1. Ti2MoAl3 in Cmmm, (100) surface, 8.1 Å film: r2SCAN+SOC DOS within ~0.2 eV of E<sub>F</sub> 0.558 states/eV per atom
2. HfZrVN3 in Imm2, (010) surface, 8.9 Å film: DFT-r2SCAN surface energy per unit area 1.60 J m-2
3. InGaTeS5 in P1: DFT-PBEsol (remark: doubtful: it relaxed to a cell whose proportions differ from the given one's by over 8%) formation energy -0.32 eV/atom
4. BiSbTe<sub>3</sub> in R3m, two-dimensional crystal, 2 layers thick: rev-vdW-DF2 (remark: doubtful) electron affinity (EA) 4.58 eV
5. BiScSe in P4/nmm, (110) face, d<sub>slab</sub> = 8.1 Å: DFT (LDA) DOS within ~0.2 eV of E<sub>F</sub> 0.696 states/eV per atom
6. AlGaNAs in Cm, Al<sub>Ga</sub><sup>0</sup> (next to 3 N), supercell size: 36 atoms, reference: pure elements: DFT-PBEsol defect formation energy -1.17 eV
7. PdCu2Se4 in Imma, neutral Se vacancy (next to 2 Cu and 2 Pd), 28-atom cell, from the pure elements: DFT-HSE06 (remark: doubtful: it includes the strain energy of another functional's geometry) defect formation energy 0.20 eV
8. Ag2CuSbS4 in I-42m, Cl substituting for S, 1 in 16: r2SCAN+SOC (remark: doubtful: it includes the strain energy of another functional's geometry) substitution energy -0.74 eV
9. Ga<sub>4</sub>Al<sub>2</sub>FeY<sub>2</sub> in I4/mmm: MACE-MPA-0 (machine-learned potential) modulus of rigidity (Hill average) 41.02 GPa, E<sub>VRH</sub> 104.5 GPa, ω<sub>max</sub>(Γ) of the simulation cell 315.1 cm-1, energy of mixing ΔE<sub>mix</sub> (reference states: Y<sub>2</sub>FeGa<sub>6</sub> and Y<sub>2</sub>FeAl<sub>6</sub>, both in space group Fm-3m) 6.301 meV/atom, ν (Hill average) 0.274
10. TaVWSi6 in Fmm2: DFT-PBEsol DOS within ~0.2 eV of E<sub>F</sub> 0.304 states/eV per atom, modulus of rigidity (Hill average) 163.0 GPa, E<sub>VRH</sub> 385.4 GPa, ν (Hill average) 0.182, polycrystalline longitudinal sound velocity 7.239 km s⁻¹, polycrystalline transverse sound velocity 4.513 km s⁻¹
11. Na2LiAu3C6 in R32: PET-OMAD-S (machine-learned potential) bulk modulus B<sub>0</sub> 37 GPa
12. Ni<sub>5</sub>Pd<sub>4</sub>Fe<sub>2</sub>Mn in P4mm, v<sub>Ni</sub><sup>0</sup> (next to 4 Fe and 8 Pd), supercell size: 48 atoms, reference: pure elements: DFT-r2SCAN defect formation energy 1.25 eV
13. BiTl<sub>5</sub>Se<sub>4</sub> in C2/m, (010) face, d<sub>slab</sub> = 8.6 Å: DFT-PBEsol ionisation energy 4.66 eV
14. CuThPO in P4/nmm, (100) face, d<sub>slab</sub> = 5.8 Å: DFT-r2SCAN computed VBM–CBM gap 0.00 eV
15. GaCuBr<sub>4</sub> in C2: DFT (LDA) computed VBM–CBM gap 1.62 eV
16. Hg3S2F2 in I213: B1WC computed max. energy gap near E<sub>F</sub> 3.175 eV, computed energy of the lowest unoccupied state relative to the highest occupied state 3.175 eV
17. Ti<sub>2</sub>N in P-31m: MACE-MPA-0 (machine-learned potential) elastic stiffness coefficient c<sub>44</sub> 91.51 GPa, ν (Hill average) 0.269, polycrystalline longitudinal sound velocity 8.271 km s⁻¹, polycrystalline transverse sound velocity 4.651 km s⁻¹, Debye characteristic temperature from elastic data 666.6 K
18. YPtP in P-6m2, (11-20) surface, 8.2 Å film: DFT-r2SCAN mean NN distance 2.522 angstrom, distance between the top and bottom atomic planes of the slab 6.221 angstrom, shortest interatomic distance 2.308 angstrom
19. PtSe in P4<sub>2</sub>/m, (101) face, d<sub>slab</sub> = 9.6 Å: SCAN ionisation energy 5.45 eV
20. ordered LaZnSi<sub>0.5</sub>Ge<sub>0.5</sub> in C222<sub>1</sub>: WC (remark: doubtful: it includes the strain energy of another functional's geometry) energy of mixing ΔE<sub>mix</sub> (reference states: LaZnSi and LaZnGe, both in space group I-4m2) 1.229 meV/atom
21. ZnGa2Se4 in P-42m, As substituting for Se, 1 in 16: DFT-r2SCAN substitution energy 1.64 eV
22. Ag3Zn2F8 in C2/m, (110) surface, 11.1 Å film: HSE12s electron affinity (EA) 8.39 eV
23. Co3Cu3Te8 in R-3m: MS-B86bl DOS within ~0.4 eV of E<sub>F</sub> 0.434 states/eV per atom
24. Bi<sub>6</sub>AuPd<sub>3</sub>Sb<sub>2</sub> in R-3, (0001) face, d<sub>slab</sub> = 11.9 Å: MS-B86bl (remark: doubtful: it includes the strain energy of another functional's geometry) surface energy per unit area 0.72 J m-2